Computed values

| Formula | Space group | Case | Functional | Remark | Result |
|---|---|---|---|---|---|
| rutile tin dioxide | - | Pd_Sn center, charge -1, spin 1/2, about C2h symmetry, nucleus: Pd with 6 O at 2.03 to 2.19 Å, part of the defect and with the most spin | DD-PBE0 on HSE06 geometries | - | Voronoi atomic spin population ρ 0.653 electrons |
| 4H-SiC | P63mc | Ga on Si's site next to vanadium (V, which isn't a vacancy) on Si's site, 4H polytype, charge -1, spin 1/2, on the hexagonal site of Si and the quasi-cubic site of Si, about Cs symmetry, nucleus: Si with 4 C at 1.85 to 1.90 Å, 3.11 Å from the atom with the most spin, mean of 2 alike | PBEsol on HSE06 geometries | - | Voronoi atomic spin population ρ 0.011 electrons |
| wurtzite ZnO | P63mc | Ir on Zn's site, charge 0, spin 3/2, about C3v symmetry, nucleus: O with 4 Zn at 1.96 to 1.98 Å, 5.02 Å from the atom with the most spin, mean of 6 alike | r²SCAN on HSE06 geometries | - | Voronoi atomic spin population ρ 0.003 electrons |
| silicon | - | (Au_Si–Ga_Si) defect complex, charge +1, spin 1/2, about Cs symmetry, nucleus: Si with 3 Si at 2.34 to 2.37 Å and 1 Ga at 2.39 Å, 6.12 Å from the atom with the most spin | r²SCAN on HSE06 geometries | - | Voronoi atomic spin population ρ 0.033 electrons |
| monoclinic zirconia | P2₁/c | (La_Zr–Va_O) defect complex, charge 0, spin 1/2, on the O site with 3 Zr at a mean 2.09 Å, about C1 symmetry, nucleus: Zr with 6 O at 2.03 to 2.28 Å, with the most spin | HSE06 | - | Voronoi atomic spin population ρ 0.249 electrons; Ns↑ − Ns↓ in the atom's PAW sphere 0.021 electrons; integrated p spin density inside the atomic PAW sphere 0.007 electrons; integrated d spin density inside the atomic PAW sphere 0.104 electrons; f-projected spin magnetization within the atom's PAW sphere 0.001 electrons |
| monoclinic HfO2 | P21/c | Si on Hf's site next to W on Hf's site, charge -1, spin 1/2, about C1 symmetry, nucleus: Si with 3 O at 1.67 to 1.70 Å, part of the defect, 4.2 Å from the atom with the most spin | HSE06 | may be spin-contaminated | Voronoi atomic spin population ρ -0.603 electrons; Ns↑ − Ns↓ in the atom's PAW sphere -0.186 electrons; integrated p spin density inside the atomic PAW sphere -0.172 electrons; integrated d spin density inside the atomic PAW sphere -0.006 electrons |
| α-Al2O3 | R-3c | Hf on Al's site next to N on O's site, charge -1, spin 1/2, about C1 symmetry, nucleus: O with 3 Al at 1.81 to 2.05 Å and 1 Hf at 2.21 Å, 2.21 Å from the atom with the most spin | r²SCAN on HSE06 geometries | - | Voronoi atomic spin population ρ 0.043 electrons |
| rutile (titanium dioxide) | - | Mn_Ti center, charge +1, spin 2, about C1 symmetry, nucleus: Mn with 6 O at 1.86 to 1.96 Å, part of the defect and with the most spin | PBEsol on HSE06 geometries | a lower, rearranged state exists | Voronoi atomic spin population ρ 2.610 electrons |
| zinc-blende Si₀.₅Ge₀.₅ | - | Hg_Si center, an ordered alloy, charge -1, spin 1/2, about Cs symmetry, nucleus: Ge with 4 Si at 2.39 to 2.40 Å, 3.82 Å from the atom with the most spin | r²SCAN on HSE06 geometries | sensitive to the k-mesh | Voronoi atomic spin population ρ 0.028 electrons |
| aluminum nitride | - | (Hf_Al–Y_Al) defect complex, charge 0, spin 1/2, about C1 symmetry, nucleus: Hf with 4 N at 2.02 to 2.10 Å, part of the defect and with the most spin | DD-PBE0 on HSE06 geometries | - | Voronoi atomic spin population ρ 0.310 electrons |
| A-lanthanum oxide | - | Ni_La center, charge -2, spin 1/2, about C1 symmetry, nucleus: La with 7 O at 2.37 to 2.74 Å and 1 Ni at 3.00 Å, 3.0 Å from the atom with the most spin | DD-PBE0 on HSE06 geometries | - | Voronoi atomic spin population ρ -0.007 electrons |
| magnesium oxide | - | Ag_Mg center, charge +1, spin 1, about Oh symmetry, nucleus: Ag with 6 O at 2.15 Å, part of the defect and with the most spin | HSE06 | - | Voronoi atomic spin population ρ 0.784 electrons; Ns↑ − Ns↓ in the atom's PAW sphere -0.011 electrons; integrated p spin density inside the atomic PAW sphere -0.013 electrons; integrated d spin density inside the atomic PAW sphere 0.838 electrons; f-projected spin magnetization within the atom's PAW sphere -0.001 electrons |
| zircon-type hafnium silicate | - | (N_O–N_O) defect complex, charge +1, spin 1/2, about C1 symmetry, nucleus: Si with 3 O at 1.60 to 1.61 Å and 1 N at 1.78 Å, 1.78 Å from the atom with the most spin | HSE06 | a lower, rearranged state exists | Voronoi atomic spin population ρ 0.010 electrons; Ns↑ − Ns↓ in the atom's PAW sphere -0.003 electrons; integrated p spin density inside the atomic PAW sphere -0.004 electrons; integrated d spin density inside the atomic PAW sphere 0.005 electrons |
| rutile germanium dioxide | - | (Ga_Ge–Si_Ge) defect complex, charge 0, spin 1/2, about Cs symmetry, nucleus: Si with 6 O at 1.74 to 1.84 Å, part of the defect, 1.84 Å from the atom with the most spin | HSE06 | - | Voronoi atomic spin population ρ -0.011 electrons; Ns↑ − Ns↓ in the atom's PAW sphere -0.002 electrons; integrated p spin density inside the atomic PAW sphere -0.006 electrons; integrated d spin density inside the atomic PAW sphere -0.003 electrons |
| sinoite (disilicon dinitride oxide) | - | Ni_Si center, charge -2, spin 1, about C1 symmetry, nucleus: Si with 1 O at 1.57 Å and 3 N at 1.74 to 1.75 Å, 3.06 Å from the atom with the most spin | PBEsol on HSE06 geometries | - | Voronoi atomic spin population ρ 0.008 electrons |
| ordered Hf₀.₅Zr₀.₅O₂ | Pc | (Sr_Hf–Ti_Hf) defect complex, polar orthorhombic phase, Hf and Zr in alternate (001) planes, charge -1, spin 1/2, about C1 symmetry, nucleus: Sr with 8 O at 2.33 to 3.02 Å, part of the defect, 2.33 Å from the atom with the most spin | HSE06 | this charge is never the stable one | Voronoi atomic spin population ρ 0.021 electrons; Ns↑ − Ns↓ in the atom's PAW sphere 0.007 electrons; integrated p spin density inside the atomic PAW sphere 0.012 electrons; integrated d spin density inside the atomic PAW sphere 0.013 electrons; f-projected spin magnetization within the atom's PAW sphere 0.003 electrons |